Compound & System & Functional & Remark & Hf 4f core-level shift relative to the free HfF4 molecule (solid BE from E_F, molecular BE from E_vac) [eV] \\
\hline
a-HfO2 between two TiN(001) contacts (5.2 extra O/nm²) & Hf atom (bonded to 7 O at 2.05 to 2.40 Å; 2.5 Å from the defect's centre; 3.5 Å into the amorphous HfO2 from the electrode's outer plane) at an O vacancy (2.1 Å into the amorphous HfO2 from the electrode's outer plane) in a stack & r2SCAN ΔSCF & atoms' shifts narrowly missed their lab check; one small model of the interface; the stack has a lower, rebuilt form; a final state screened by an electron from the metal, up to 1 eV under the poorly screened one; the oxide's binding energies are probably too high & -8.28 \\